Bi5SbSe2Te7 [Cm] by r²SCAN+D3(BJ) → volume per atom 33 Å³/atom